La2Mg16Bi (R3m)
functional: r2SCAN
6p-projected electron count per Bi site in the occupied bands: 4.5
Bi 6p-band center vs. E_F (occupied states): -3.08 eV

RbBaHgBi (F-43m)
functional: r2SCAN with spin–orbit coupling
spin-splitting energy ΔE (VB): 37 meV
coefficient α of the SOC-induced valence-band spin splitting: 1.0 eV Å
magnitude of the conduction-band spin splitting: 5 meV

Cd2PaNpO8 (Cmmm)
functional: r2SCAN
hole eff. mass (a direction): 0.77 m_e
m_h* along c: 6.6 m_e
b-axis hole effective mass: 46 m_e

Sr2La4Bi3O2 (I4/mmm)
functional: r2SCAN+rVV10
volume per atom: 30 Å³ per atom

Tl3Ce2NpS6 (C2/m)
functional: HSE06
calculated band gap: 2.4 eV

SmO(OH) (P21/m)
functional: HSE06
remark: 4f levels left out
calculated minimum direct band gap: 5.58 eV

Ag2TeS3 (Cmc21)
functional: r2SCAN+rVV10
electric field gradient (EFG) V_zz at silver nuclei: 7.10 ×10²¹ V/m²
η_Q(Ag): 0.42
electric field gradient (EFG) V_zz at tellurium nuclei: -37.9 ×10²¹ V/m²
η_Q(Te): 0.09

SrBi2HfO6 (R3)
functional: r2SCAN
calculated band gap: 3.5 eV

PdSBrCl (P-1)
functional: r2SCAN+rVV10 shifted to the HSE06 gap
RI at 589 nm (vibration direction 26° from a): 2.52
refractive index at 589 nm in a direction 38° from the b axis: 2.80
refractive index at 589 nm approximately along c*: 3.18

Hf3ZnAl3 (C2/m)
functional: r2SCAN
DOS(E_F) (with SOC): 0.46 per eV per atom
E_coh (SOC): 4.72 eV per atom

Sr3ZnSn3 (C2/m)
functional: r2SCAN
Drude plasma frequency: 1.30 eV
Fermi velocity v_F (rms): 3.54 ×10⁵ m/s
interconnect figure of merit ρλ: 113 ×10⁻¹⁶ Ω m²
minimum plasma frequency: 1.02 eV
maximum Drude plasma frequency: 1.61 eV
resistivity scaling figure of merit ρλ for the best axis: 80.4 ×10⁻¹⁶ Ω m²

Ba8IrPt3 (R-3m)
functional: r2SCAN+rVV10
real part of the dielectric constant at a wavelength of 633 nm: 2.0
imaginary relative permittivity (2nk) at 633 nm: 6.7

KSnCl2F (P21/m)
functional: r2SCAN+rVV10
minimum Sn–F interatomic distance: 2.05 Å
minimum K–F interatomic distance: 2.68 Å
minimum Sn–Cl interatomic distance: 2.79 Å

Sr3MgIrO6 (R-3c)
functional: r2SCAN
magnetization M: 0.1 μ_B/atom

C24H22K2O12P4 (P-1)
functional: r2SCAN+rVV10
electron effective mass m*: 10.00 m_e

LiPbSeI (R3m)
functional: r2SCAN+rVV10
electron effective mass m*: 0.34 m_e

TlHgBr3 (P21/m)
functional: r2SCAN+rVV10
electron effective mass m*: 0.64 m_e

Ag2SnSbS4 (Pmn21)
functional: r2SCAN+rVV10
minimum Sb–S interatomic distance: 2.51 Å
minimum Ag–S interatomic distance: 2.69 Å
minimum Sn–S interatomic distance: 2.71 Å

KTlCdF6 (P312)
functional: HSE06
calculated minimum direct band gap: 5.31 eV
bandgap calculated with spin–orbit coupling (SOC): 5.11 eV
calculated minimum vertical band gap in the presence of SOC: 5.29 eV

ScTiCu4GaAl (P4/mmm)
functional: r2SCAN
real part of the dielectric constant at a wavelength of 633 nm: 0.42
imaginary relative permittivity (2nk) at 633 nm: 13

CsSrVF6 (Imma)
functional: r2SCAN+U
absolute value of the nuclear quadrupole coupling constant of strontium: 62.0 MHz
highest Sr NQR frequency: 9.62 MHz
electric field gradient (EFG) V_zz at vanadium nuclei: -6.55 ×10²¹ V/m²
η_Q(V): 0.09
absolute value of the nuclear quadrupole coupling constant of vanadium: 8.23 MHz
highest V NQR frequency: 1.76 MHz

FeNi2CuN (P4/mmm)
functional: r2SCAN
largest sphere-integrated spin magnetic moment: 2.50 μ_B

ordered VW1.5Mo0.5 (C2/m)
functional: r2SCAN
ε_2^inter(3 eV): 22
ε_2^inter(5 eV): 20

Mn2ScTaO6 (P21/c)
functional: r2SCAN+U
abs(m_spin) on Mn (SOC): 4.19 μ_B

Cs2Sr2SbP (P4mm)
functional: r2SCAN+rVV10
average QTAIM atomic volume of Cs: 44.9 Å3
average QTAIM atomic volume of Sr: 22.5 Å3
average QTAIM atomic volume of Sb: 64.5 Å3
average QTAIM atomic volume of P: 54.1 Å3

CsNaLiAs (P21/m)
functional: r2SCAN+rVV10
ΔH_f: -0.6 eV per atom

TaZnAl (Amm2)
functional: r2SCAN
lightness in the CIE L*a*b* color space: 78
redness (a*): 0.00
b* (CIELAB color): 2
chroma in the CIE L*a*b* colour space: 2

Mg12PdIn3 (P4/mmm)
functional: r2SCAN
Drude plasma frequency: 6.28 eV
Fermi velocity v_F (rms): 9.29 ×10⁵ m/s
interconnect figure of merit ρλ: 12.1 ×10⁻¹⁶ Ω m²
minimum plasma frequency: 5.79 eV
maximum Drude plasma frequency: 6.50 eV
resistivity scaling figure of merit ρλ for the best axis: 11.3 ×10⁻¹⁶ Ω m²

Cs3AgMn2Cl9 (P-3m1)
functional: HSE06
calculated band gap: 0.0 eV

Sr3Mg8Zn3 (Immm)
functional: r2SCAN
minimum Mg–Zn interatomic distance: 2.77 Å
minimum Sr–Zn interatomic distance: 3.39 Å
minimum Sr–Mg interatomic distance: 3.47 Å

CoRh5S8 (F-43m)
functional: r2SCAN
Co magnetic moment: 1.98 μ_B

C10H18N4O4S3 (P-1)
functional: r2SCAN with spin–orbit coupling
spin-splitting energy ΔE (VB): 0.00 meV
coefficient α of the SOC-induced valence-band spin splitting: 0.00 eV Å
magnitude of the conduction-band spin splitting: 0.00 meV
SOC-induced spin-splitting parameter α (conduction band): 0.00 eV Å